DFT results

We ran r²SCAN+rVV10 on Au-197 Moessbauer spectrometry of AuFr3I6 [#71] and found that its Au Mössbauer ΔEQ is 1.53 mm/s, its electric field gradient Vzz at Au is 14.4 ×10²¹ V/m² and its electric field gradient asymmetry η at the gold nucleus is 0.01. We ran DFT (r2SCAN) on AuMg2Sc [#99] and found that its electric field gradient Vzz at Au is -9.29 ×10²¹ V/m² and its electric field gradient asymmetry η at the gold nucleus is 0.00. When Pu2RbO6 [#2] is calculated with DFT (r2SCAN), the net spin moment is 0.6 μ_B/atom. We ran DFT (r2SCAN) on Au-197 Moessbauer spectrometry of In3AuSr2 [#69] and found that its Au Mössbauer ΔEQ is 3.61 mm/s, its electric field gradient Vzz at Au is 34.0 ×10²¹ V/m² and its electric field gradient asymmetry η at the gold nucleus is 0.04. We ran r²SCAN with spin–orbit coupling on AlCrMn2 [#123] and found that its magnetocrystalline anisotropy constant is 0.075 MJ/m³, its anisotropy energy E_ani is 0.0089 meV per magnetic atom, its anisotropy field is 0.22 T, its hardness parameter κ is 0.36 and its theoretical (BH)_max is 110 kJ/m³. When Hf_Zr in ZrHf7O16 [#2] (under the most favorable growth conditions for the defect) is calculated with r²SCAN with HSE06 band edges (remark: further charges may be stable), the energy of formation for net charge 0 with the electron chemical potential at the VBM is -0.01 eV. When PtNiTi2 [#123] is calculated with DFT (r2SCAN), the max. magnon speed is 11 km s⁻¹. We ran DFT (r2SCAN) on Pt2TiHfCa [#119] and found that its electric field gradient Vzz at Hf is 22.3 ×10²¹ V/m².